First-principles data

According to transition-state theory on rev-vdW-DF2//r²SCAN+rVV10, the reaction ZnEt2 → ZnEt* + Et* (dissociative adsorption) on monolayer MoS2, with one top S in 16 missing (1.40 nm² cell) (remark: r2SCAN+rVV10 missed its lab check on barriers) has a log10 of the rate constant in s⁻¹ from the adsorbed state at 100 °C of -2.8, a log10 of the rate constant in s⁻¹ from the adsorbed state at 200 °C of 0.5, a log10 of the rate constant in s⁻¹ from the adsorbed state at 300 °C of 2.6 and a log10 of the rate constant in s⁻¹ from the adsorbed state at 400 °C of 4.2.

At the rev-vdW-DF2 level, CH3 adsorbate on Ru(0001) predosed with 0.6 p-cymene per square nanometre (1.59 nm² cell, cymene: p-cymene) shows a net QTAIM charge on the adsorbate of -0.32 e, a change in surface work function after adsorption of -0.14 eV and an ω_max of the adsorbate (harmonic) of 2758 1/cm.

According to r²SCAN, sulfur trapped by the tungsten vacancy in cubic tungsten mononitride (space group #221) (S with 3 W and 3 N neighbors, host N shifted to off-lattice positions) has a minimum S-W distance of 2.25 Å, a minimum S-N distance of 2.74 Å, an off-center displacement of S from the vacancy at the nearest ideal N site of 0.28 Å and a distance from S to the nearest W vacancy of 1.8 Å.

At the r²SCAN ΔSCF level, a Zn atom (neighbours O at 1.94, 2.02 and 2.10 Å; H at 1.63 Å; nearest metal Ga at 2.86 Å; 1.63 Å from the defect) at an O vacancy holding two H (charge +2; as one H on metal and a hydroxyl; the missing O was bonded to 2 Ga and 2 Zn; nearest metals Ga at 1.9 Å, Zn at 1.9 Å, Ga at 2.4 Å, Zn at 2.5 Å and Zn at 3.3 Å) in non-crystalline Ga-Zn oxide of metal composition Ga:Zn = 2:1 (remark: not checked against measurements; a learned potential made the glass; without the cell's charged background, about 0.2 eV higher per unit of positive charge) shows a Zn 2p BE shift vs. mean Zn BE of the defect-free film of 0.53 eV.

According to HSE06 on r²SCAN geometries, an O atom (bonded to 2 In and 2 Zn; 2.91 Å from the defect) at interstitial H (charge -1; as H on metal; nearest metals In at 1.8 Å, Zn at 2.7 Å, In at 2.8 Å, Zn at 2.9 Å and Zn at 2.9 Å) in non-crystalline In-Zn oxide of metal composition In:Zn = 1:5 (remark: such values missed their lab check; a learned potential made the glass; usually not the lowest form at this charge; includes a lasting rearrangement of the glass) has a ¹⁷O QCC (C_Q) of -3.20 MHz.

According to rev-vdW-DF2//r²SCAN+rVV10, PH3-adsorbed slab of hydroxylated tetragonal SrTiO3(001), SrO-ended, with 3.3/nm² OH bridging pairs of Sr and 3.3/nm² lattice OH (adsorbed as the whole molecule, 0.83 per square nanometre) (remark: not checked against measurements; the real surface's reconstruction is left out; the surface is metastable, as it has a lower form) has an E_slab+ads − E_slab − E_ads,free of -0.35 eV.

According to r²SCAN, an O atom (bonded to 2 In and 2 Ga; 3.87 Å from the defect) at an O vacancy with one H 2.0 Å away (charge -1; as H on metal; the missing O was bonded to 3 In and 1 Ga; the metals nearest to the vacant site are Ga at 1.8 Å, In at 1.8 Å, In at 2.2 Å, In at 2.4 Å and Ga at 3.8 Å) in amorphous oxide with a metal composition of In:Ga:Zn = 3:2:1 (remark: such values missed their lab check; a learned potential made the glass; it may ionize in a larger cell; metals trap two of the electrons, and in HSE06 such forms are almost never as stable as charge +1) has a ¹⁷O QCC (C_Q) of 2.55 MHz and an EFG tensor asymmetry of 0.75.

At the G0W0@ωB97X-D3(BJ)//ωB97X-D3(BJ) level, gaseous IrF3(OH) (name: trifluoro(hydroxo)iridium) (remark: not checked against measurements) shows an ionization energy of occupied level 25, counted from the highest, degenerate levels grouped of 36.3 eV and an ionization energy of occupied level 26, counted from the highest, degenerate levels grouped of 37.1 eV.

According to rev-vdW-DF2//r²SCAN+rVV10, the reaction OH* + HCOOH → O2CH* + H2O (surface group's replacement) on hydroxylated hexagonal La2O3(0001) surface with 10.0 OH/nm² (1.20 nm² surface cell) (remark: not checked against measurements; the product isn't quite the equation's) has an overall reaction energy, from separated reactants to separated products of -0.81 eV, a reaction energy to the adsorbed product state, referenced to the separated reactants, before desorption of -1.18 eV and an energy needed to release the adsorbed product into the gas phase of 0.36 eV.

According to transition-state theory on ωB97M-V//r²SCAN+rVV10 with a CCSD(T) cluster correction, the etch step (*O)2Si(OH)2 + HF(g) → (*O)SiF(OH)2 + *OH (HF breaking the Si-O back bond) on amorphous SiO2 (4.1 OH/nm²) (Si site, starting Si-O bonds (Å): 1.60, 1.63, 1.64, 1.64, cell 1.45 nm²) (remark: r2SCAN+rVV10 missed its lab check on barriers; one patch of a glass that a learned potential made; one site of one small amorphous model; the surface is metastable, as it has a lower form) has a log10 of the rate constant (s⁻¹) from the adsorbed state at 25 °C of -8.4, a log10 of the rate constant (s⁻¹) from the adsorbed state at 250 °C of 0.6 and a log10 of the rate constant (s⁻¹) from the adsorbed state at 600 °C of 5.4.

At the DD-PBE0 on HSE06 geometries level, Si incorporated on the Hf sublattice paired with N incorporated on the O sublattice in HZO (space group #7) (polar orthorhombic phase, Hf and Zr in alternate (001) planes, charge +2, spin 1/2, on the O site with 2 Hf and 2 Zr at a mean 2.19 Å, about C1 symmetry, nucleus: O with 1 N at 1.36 Å, 1 Zr at 2.15 Å and 1 Hf at 2.24 Å, 1.36 Å from the atom with the most spin) shows an isotropic ¹⁷O hyperfine constant A_iso of -21.1 MHz, a uniaxial hyperfine constant b of the oxygen-17 nucleus (A∥ = a + 2b) of -37.4 MHz, a C_Q(¹⁷O) of -11.3 MHz and a local spin population from Voronoi analysis of 0.208 electrons.

According to PBE0-D3(BJ) on r²SCAN+rVV10 geometries, the reaction As-Se + H2 → As-H + H-Se of one molecule with one As-Se bond in vitreous As2Se3 (single 2.67 Å bond picked for low TS energy, attacked As 3-fold coordinated by Se, leaving Se 2-fold coordinated by As, bond angle at that Se 108°) (remark: not checked against measurements; a learned potential made the glass) has a ΔE(free molecule + empty glass → pre-reaction complex) of 0.19 eV.

According to r²SCAN molecular dynamics, the recoil ejection of HfF5 from the surface of surface of amorphous HfO2, initially bare, where 7.5 O per nm² are each replaced by 2 F (single trajectory, E_recoil = 16.5 eV, whole-group kick of HfF5 (shared ligands counted) outward along the normal, 2 Hf-F + 4 F-Hf anchoring bonds, Hf depth 1.82 Å below the highest atom, 1.19 nm² cell at 0 K) (remark: may be off, as the trajectory didn't conserve energy well; a learned potential made the glass) has a vertical displacement of HfF5 at 144.4 fs of 3.54 Å, a vertical displacement of HfF5 at 170.65 fs of 4.03 Å, a vertical displacement of HfF5 at 196.11 fs of 4.51 Å and a vertical displacement of HfF5 at 224.36 fs of 5.02 Å.

According to r²SCAN+rVV10 on rev-vdW-DF2 geometries, an ordered monolayer of the thiol C6H6S (R-SH → RS* + ½ H2, R = phenyl) on bare Ni(111) surface (surface density 3.21 molecules per nm², 1 in each cell) (remark: this kind of calculation missed its lab check; such changes were mostly too negative; a ring has leant over, and binds through its carbons) has a ΔΦ of -1.48 eV.

At the r²SCAN on HSE06 geometries level, a N vacancy paired with Si incorporated on the B sublattice in h-boron nitride (space group #194) (at the measured lattice, charge +1, spin 1/2, about C2 symmetry, nucleus: N with 3 B at 1.42 to 1.47 Å, 1.42 Å from the atom with the most spin, mean of 2 alike) shows a ¹⁴N nuclear quadrupole coupling constant of -0.51 MHz and a local spin population from Voronoi analysis of 0.005 electrons.

At the r²SCAN+rVV10 level, the band of the rock of NH2 bonded to Al (mixed with the wag of NH2 bonded to Al; the lower in wavenumber of 2 such; one mode per cell) at the reacting site after the step N-H* + Hf(NMe2)4 → N-Hf(NMe2)3* + HNMe2 on AlN(10-10), with one NH2 on each top Al and one H on each top N (0.9 nm² cell) (remark: noisy force constants; the product may have lower forms; less sure, as it couples to atoms that were held) shows a harmonic wavenumber of 658 1/cm.